DFT results

1. BaMg₂AgGa (I4mm, No. 107), neutral silver antisite on the gallium site (Ag(Ga)), 25-atom supercell, referenced to the pure elements: r2SCAN formation energy E_f 0.51 eV
2. TiTa₈(100) (I4/mmm, No. 139), thickness t = 19.6 Å: r2SCAN nearest-neighbor distance averaged over all atoms 2.807 angstrom, z_max − z_min of the slab's atomic positions 17.78 angstrom, shortest nearest-neighbor distance 2.731 angstrom
3. MgIr₈, thin film exposing the (110) face, roughly 12 Å in thickness, a {100} face of the cubic parent, outermost iridium substituted with platinum: HSE06 density of states within about 0.2 eV of the Fermi energy 0.822 states/eV per atom
4. Lu₂Te₃(001) (Fddd, No. 70), thickness t = 18.9 Å: HSE06 calculated VBM–CBM gap 1.47 eV
5. YZn₂Ga₂(100) (P4/nmm, No. 129), thickness t = 4.1 Å: HSE12s (remark: doubtful) density of states within about 0.2 eV of the Fermi energy 0.352 states/eV per atom
6. Ag₂HgGeTe₂S₂ (C2, No. 5): LDA (remark: doubtful: it includes the strain energy of another functional's geometry) E_f -0.11 eV per atom
7. WB₄(10-10) (P6₃/mmc, No. 194), thickness t = 7.6 Å: r2SCAN work function Φ 5.33 eV
8. Ni5Al3 (Cmmm): LDA density of states within about 0.4 eV of the Fermi energy 0.452 states/eV per atom
9. IrRh₃(111) (Pm-3m, No. 221), thickness t = 6.6 Å: HSE06 density of states within about 0.2 eV of the Fermi energy 1.003 states/eV per atom
10. Mg₂Rh (I4/mmm, No. 139), neutral rhodium-site vacancy (V(Rh)), 27-atom supercell, Mg-rich conditions: PBEsol formation energy E_f 0.44 eV
11. Zr6PtPd (Pm-3), neutral Zr-on-Pd antisite, 32-atom cell: r2SCAN density of states within about 0.4 eV of the Fermi energy 1.115 states/eV per atom
12. Ga₄Al₂P₃As₃ (Pm, No. 6), neutral phosphorus antisite on the arsenic site (P(As)) (site 2 of 3), 24-atom supercell, referenced to the pure elements: PBEsol formation energy E_f -0.21 eV
13. Mn₄Al₃, thin film exposing the (001) face, roughly 10 Å in thickness, a {100} face of the cubic parent, outermost aluminum substituted with cadmium: TASK (remark: doubtful) work function Φ 3.84 eV
14. Sr5SnSe6 (C2/m): HSE06 calculated VBM–CBM gap 2.78 eV
15. Y₂I₃ (C2/m, No. 12), lanthanum incorporated on the yttrium sublattice (La(Y)) (9-fold site), 1 out of 12: r²SCAN+D3(BJ) calculated widest band gap in the vicinity of the Fermi level 0.694 eV, calculated highest occupied to lowest unoccupied eigenvalue gap 0.694 eV
16. Ta₄Mo, thin film exposing the (100) face, roughly 11 Å in thickness, a {210} face of the cubic parent, outermost tantalum substituted with nickel: HSE06 work function Φ 4.42 eV